{"formula": "Ba2GeP2", "sg": "P2_1/c, monoclinic", "case": "substitutional indium impurity at the germanium site (In_{Ge}), substituted fraction x = 1/8", "xc": "GGA-PBEsol", "substitution energy [eV]": 0.76}
{"formula": "Zr6C3O2", "sg": "C2/m", "xc": "GGA-PBEsol", "density of states within about 0.4 eV of the Fermi level [states/eV per atom]": 0.295}
{"formula": "K2MgCoH6", "sg": "P-3, trigonal", "xc": "BLYP", "density of states within about 0.4 eV of the Fermi level [states/eV per atom]": 0.290}
{"formula": "ThNI", "sg": "P4/nmm", "case": "sheet, 3 layers", "xc": "r2SCAN+D3(BJ)", "electron affinity [eV]": 3.09}
{"formula": "ZrCo3Ni3Si6", "sg": "Cmm2, orthorhombic", "xc": "DFT-LDA", "theoretical band gap [eV]": 0.00}
{"formula": "ScRhAu2", "sg": "I4/mmm", "case": "(100) surface, 7.8 Å film", "xc": "DFT-LDA", "density of states within about 0.2 eV of the Fermi level [states/eV per atom]": 0.564}
{"formula": "Ag3HfF7", "sg": "Cm, monoclinic", "xc": "HSE", "formation energy [eV per atom]": -2.42}
{"formula": "TiHf2NbC4", "sg": "P2/m, monoclinic", "case": "neutral hafnium-on-niobium antisite defect (Hf_{Nb}), 32-atom host supercell", "xc": "GGA-PBEsol", "density of states within about 0.4 eV of the Fermi level [states/eV per atom]": 0.214}
{"formula": "Y5Hf3As8", "sg": "R-3m, rhombohedral", "case": "substitutional germanium impurity at the arsenic site (Ge_{As}) (next to 3 Hf and 3 Y), substituted fraction x = 1/16", "xc": "r²SCAN", "substitution energy [eV]": 1.03}
{"formula": "InAl5N4P2", "sg": "Cm", "xc": "r²SCAN", "density of states within about 0.4 eV of the Fermi level [states/eV per atom]": 0.037}
{"formula": "La2CoZnBi", "sg": "P4/mmm, tetragonal", "xc": "HSE", "density of states within about 0.4 eV of the Fermi level [states/eV per atom]": 0.304}
{"formula": "ScAu4Zn2Al", "sg": "R-3m, rhombohedral", "case": "neutral scandium vacancy defect (Vac_{Sc}), 32-atom host supercell, chemical potentials taken from the elemental phases", "xc": "GGA-PBEsol", "formation energy [eV]": 2.56}
{"formula": "Na4CoO4", "sg": "P-1", "xc": "RS-DDH", "remark": "not the ground state", "theoretical widest gap near the Fermi level [eV]": 4.234, "theoretical gap between filled and empty levels [eV]": 4.234, "largest spin moment on one atom [μB]": 3.206}
{"formula": "TiSnTe4", "sg": "I-4", "case": "Al substituting for Sn, 1 in 5", "xc": "r²SCAN", "theoretical widest gap near the Fermi level [eV]": 0.319, "theoretical gap between filled and empty levels [eV]": 0.000}
{"formula": "ordered Ga0.25Al0.75As", "sg": "I-42m, tetragonal", "case": "neutral aluminum vacancy defect (Vac_{Al}) (site 2 of 2), 32-atom host supercell, chemical potentials taken from the elemental phases", "xc": "MS2", "remark": "doubtful: it includes the strain energy of another functional's geometry", "formation energy [eV]": 4.37}
{"formula": "HfRhNiZn", "sg": "I-4m2, tetragonal", "case": "substitutional zirconium impurity at the hafnium site (Zr_{Hf}), substituted fraction x = 1/8", "xc": "r²SCAN", "substitution energy [eV]": 0.13}
{"formula": "Mn2Ga2Se5", "sg": "P-3m1, trigonal", "case": "ultrathin sheet, 2 layers thick", "xc": "r²SCAN", "remark": "not the ground state", "net magnetic moment [μB per atom]": 1.11}
{"formula": "(100) Fe3Co surface", "sg": "P4/nmm, tetragonal", "case": "4.2 Å thick", "xc": "GGA-PBEsol", "net magnetic moment [μB per atom]": 2.55}
{"formula": "SrPo", "sg": "Fm-3m", "case": "(001) surface, 13.5 Å film", "xc": "HISS+SOC", "remark": "doubtful: it includes the strain energy of another functional's geometry", "surface energy [J/m²]": 0.27}
{"formula": "Nb2W3Si3C8", "sg": "P3m1, trigonal", "xc": "HSEsol", "density of states within about 0.4 eV of the Fermi level [states/eV per atom]": 0.316, "shear modulus (Hill average) [GPa]": 69.72, "Young's modulus (Hill average) [GPa]": 190.4, "elastic constant C11 [GPa]": 363.0, "elastic constant C12 [GPa]": 126.4, "elastic constant C13 [GPa]": 180.9}
{"formula": "Ba2ScPbO6", "sg": "Fm-3m, cubic", "case": "neutral carbon at an interstitial site (C_{i}), 30-atom host supercell, chemical potentials taken from the elemental phases", "xc": "r2SCAN+rVV10", "formation energy [eV]": -2.94}
{"formula": "VSn2PtSe8", "sg": "P2/m, monoclinic", "case": "substitutional bismuth impurity at the selenium site (Bi_{Se}) (next to 1 Pt and 2 Sn), substituted fraction x = 1/16", "xc": "DFT-LDA", "density of states within about 0.4 eV of the Fermi level [states/eV per atom]": 0.480, "spin polarisation near the Fermi level [%]": 40.17, "net spin moment of the cell [μB]": 2.766, "largest spin moment on one atom [μB]": 1.538}
{"formula": "Pb4Cd3S7", "sg": "Cm", "case": "neutral H interstitial, 42-atom cell", "xc": "HSE", "remark": "doubtful: the k-mesh, or the interpolation on it, may be too coarse", "theoretical widest gap near the Fermi level [eV]": 1.151}
{"formula": "(100) Mg6AuGa surface", "sg": "I4/mmm, tetragonal", "case": "9.8 Å thick", "xc": "AM05", "work function [eV]": 3.41}